First-principles data

r²SCAN on HSE06 geometries gives vanadium on the titanium site in anatase (titanium(IV) oxide) (charge 0, spin 1/2, about Cs symmetry, nucleus: O with 2 Ti at 1.91 to 1.96 Å and 1 V at 2.00 Å, 2.0 Å from the atom with the most spin) (remark: in a test radical the isotropic part was over 25% off the all-electron value) an isotropic ¹⁷O HFCC of 2.92 MHz and an anisotropic ¹⁷O hyperfine coupling constant b (A∥ = a + 2b) of -0.83 MHz.
r²SCAN+rVV10 with PBEsol's Born charges and ε∞ predicts that Ruddlesden-Popper Ba4Hf3O10 ((001) film at -2% biaxial strain, space group Cmce, the ideal Ruddlesden-Popper cell's axes a ≤ b, single domain at 0 K and fixed strain) (remark: not checked against measurements) has a cross-plane relative permittivity εr from the D–E chord between ±1 MV/cm of 27.2, a P(1 MV/cm) − P(0) along the film normal of 2.32 μC cm⁻² and a stored energy density at an out-of-plane field of 1 MV/cm of 1.16 J/cm³.
r²SCAN+rVV10 gives Zn/Ti co-doped zinc-blende Al0.67Sc0.33N (8.33% Zn and 8.33% Ti, as fractions of cation sites) (unstressed, disorder represented by a single Al24Sc16Ti4Zn4N48 quasirandom cell) (remark: not checked against measurements) a cell parameter a of 4.566 Å.
CCSD(T)//ωB97X-D3(BJ) predicts that the gas-phase DEA channel ZnCl(NC4H8) + e⁻ → ZnCl + NC4H8⁻ (ligand: pyrrolidino) (remark: not checked against measurements) has a minimum energy thermochemically required for the reaction at 0 K of 2.47 eV.
HSE06 ΔSCF on r²SCAN+rVV10 geometries predicts that a Cl atom (bonded to Ge, and to Hf of the surface) of intact adsorbed GeCl4 on amorphous HfO2 with 6.7 OH per nm² (coverage 0.84 per nm²) (remark: its lab check passed, but had no case like this; one small patch, and a learned potential made the glass; at best metastable, as a reacted form is lower) has a BE(Cl 2p3/2) relative to E_vac of the surface prior to adsorption (single-line experimental calibration) of 203.12 eV.
RPBE//rev-vdW-DF2 predicts that SiO adsorbed on Si-terminated Mo3Si(110) with 17.7 × 10¹⁴ atoms/cm² of predeposited Si (supercell area of 1.35 nm²) (remark: the same calculation in rev-vdW-DF2 missed its lab check on clean surfaces; the surface itself rearranges; the search may have missed a lower arrangement of the layer) has a ΔE_ads (negative for stable adsorption) of -2.22 eV and an adsorption energy relative to that on the clean surface (positive = destabilized) of -0.06 eV.
detailed balance with unit sticking on optB88-vdW//rev-vdW-DF2 gives the C(CHCHO)CHCHCHCH ring adsorbed on Rh(100) (remark: the same calculation in rev-vdW-DF2 missed its lab check on binding energies) a desorption rate constant at 200 °C, log10(k/s⁻¹) of -30.0, a desorption rate constant at 300 °C, log10(k/s⁻¹) of -21.3 and a desorption rate constant at 400 °C, log10(k/s⁻¹) of -15.2.
r²SCAN on r²SCAN+rVV10 geometries predicts that the reaction B-N + H2S → B-SH + H-N of one molecule with one B-N bond in trigonally bonded (sp²) a-BN (one representative bond, d(B–N) = 1.46 Å, forming ∠B–N–B = 121° and 129°, attacked B bound to 3 N, leaving N to 3 B) (remark: the same calculation in r2SCAN+rVV10 missed its lab check on reaction energies; the glass is a bond-switching model) has an E(product) − E(empty glass) − E(free molecule) of 0.73 eV.
PBEsol on r²SCAN geometries gives Li-for-Nb substitution in amorphous NbN (avg. over sites) (remark: not checked against measurements; a learned potential made the glass; some hops end in hardly any well; only 2 sites gave a value; sites were chosen for an easy hop of the host's atom) an energy barrier for hopping into an adjacent Nb vacancy of 0.41 eV and a vacancy-hop activation energy relative to Nb self-diffusion (migration barrier difference minus binding energy) of -1.91 eV.
r²SCAN+rVV10 gives monoclinic (P21/c) ZrO2 with Sn on 6.25% of the cation sites (clamped to the polar phase's (111) plane at -2% biaxial strain, in its own lowest orientation, one quasi-random Zr30Sn2O64 cell) (remark: the monoclinic phase is strongly distorted) an ECN of Sn of 5.8, a mean bond length at Sn sites of 2.064 Å, an ECN of Zr of 6.3, a mean bond length at Zr sites of 2.123 Å, an ECN of O of 3.2 and a mean bond length at O sites of 2.123 Å.
r²SCAN molecular dynamics predicts that the recoil ejection of Ru from the surface of Ru(0001), with a full layer of H in fcc hollows (kick along the outward normal to Ru, 9 Ru-Ru and 3 Ru-H bonds to the surface, 1.04 Å below the highest atom, 1.01 nm² cell at 0 K) (remark: this method missed its lab check on differences between elements' cohesive energies; it probably has to squeeze past another atom; from the kinematics of one elastic head-on hit from behind, so not a sputtering threshold) has a He ion energy required to give the threshold recoil in a head-on elastic collision of 57.2 eV, a Ne ion energy required to give the threshold recoil in a head-on elastic collision of 15.1 eV, an Ar ion energy required to give the threshold recoil in a head-on elastic collision of 10.3 eV, a Kr ion energy required to give the threshold recoil in a head-on elastic collision of 8.45 eV, a Xe ion energy required to give the threshold recoil in a head-on elastic collision of 8.52 eV and a minimum electron kinetic energy needed to reach the recoil threshold of 299 keV.
transition-state theory with Eckart tunneling on PW6B95-D3(BJ)//ωB97X-D3(BJ) gives the gas-phase ligand exchange MoO2(acac)2 + AlCl3 → MoO2(acac)Cl + Al(acac)Cl2 (acac: acetylacetonate) (remark: not checked against measurements; in ωB97M-V at 300 °C it's limited by collisions, so only an upper bound; part of the path wasn't followed, so the barrier may be higher; overstated, as the saddle lies below the reactants) a log₁₀ of the second-order rate constant (cm³ molecule⁻¹ s⁻¹) in the infinite-pressure limit at 100 °C of -9.6, a log₁₀ of the second-order rate constant (cm³ molecule⁻¹ s⁻¹) in the infinite-pressure limit at 200 °C of -9.6, a log₁₀ of the second-order rate constant (cm³ molecule⁻¹ s⁻¹) in the infinite-pressure limit at 300 °C of -9.6 and a log₁₀ of the second-order rate constant (cm³ molecule⁻¹ s⁻¹) in the infinite-pressure limit at 400 °C of -9.5.
r²SCAN+rVV10 predicts that the band of the Si-H stretch of SiH bonded to three Si (2 modes per cell) at the reacting site after the step SiHCl3(g) → SiHCl2* + Cl* (at two bonded surface atoms (bare Ge and bare Ge)) on otherwise hydrogen-terminated Si(110) surface (1.3 nm² surface cell) (remark: the product may have lower forms) has a harmonic band position averaged over modes with intensities as weights of 2186 1/cm, an anharmonic frequency (Morse estimate) of 2109 1/cm and an ω_harm (D in place of H) of 1572 1/cm.
PBEsol on r²SCAN geometries gives Ti interstitial in a-HfSiO4 (charge state +3, EF at midgap, averaged over the lowest-energy site of each cell) (remark: not checked against measurements; a learned potential made the glass) a formation energy in the Ti-rich limit (bulk Ti reference) of -1.32 eV and a solution energy (atomic Ti reference) of -7.14 eV.
r²SCAN+rVV10 predicts that the band of the rock of CH2 bonded to two C (mixed with the rock of CH3 bonded to C; one mode per cell) at the reacting site after the step N-H* + Ru(EtCp)(dmpd) → N-Ru(EtCp)* + Hdmpd (dmpd = 2,4-dimethylpentadienyl) on β-Si3N4(0001) with 6.0 NH2 and 6.0 NH per nm² (1.5 nm² cell) (remark: not checked against measurements; the product may have lower forms) has an integrated IR absorption intensity per cell, polarised along the surface normal of 4.0 km/mol.
HSE06 predicts that a vacant Al site near the interface of SiO2 on both polar faces of Al0.25Ga0.75N (depth 3.1 Å into Al0.25Ga0.75N from interface 1 (metal-face Al0.25Ga0.75N(0001)/SiO2 interface), bonded to 4 N) (remark: one site in one model; the defect moves or rebonds away from this site; this method missed its lab check) has an isotropic part of the 14N hyperfine tensor at the atom with the largest spin, charge state +2 of 21.9 MHz.